| Crystal | Case | Method | Remark | Result |
|---|---|---|---|---|
| layer of adsorbed cyclopentadienyl (Cp) on the Al-terminated (101̄1) surface of Ni₂Al₃ | 1.93 nm² cell | optB88-vdW//rev-vdW-DF2 | not checked against measurements; at best metastable in rev-vdW-DF2; a forced packing, past saturation | mean formation energy per adsorbate (6.2 per nm², against CH4(g) and H2(g)) 6.15 eV |
| CH₃O adlayer on the Al/Ru-terminated RuAl(110) surface | 1.01 nm² cell | rev-vdW-DF2 | not checked against measurements; the surface itself rearranges; at best metastable in rev-vdW-DF2; may be far too high, as forms that rebuild the surface were set aside | mean formation energy per adsorbate (12.8 per nm², against CH4(g), H2O(g) and H2(g)) 1.41 eV |